1. Cr<sub>5</sub>Mo<sub>2</sub> intermetallic (I4/mmm): revTPSS (remark: doubtful: it includes the strain energy of another functional's geometry) formation energy 0.12 eV/atom